Ni diffusion along the (11-24)[1-100] symmetric tilt grain boundary in hcp Ru; DFT (PBEsol) (remark: the same calculation in r2SCAN missed its lab check); segregation energy relative to the most stable site in bulk Ru (negative = favourable): -0.42 eV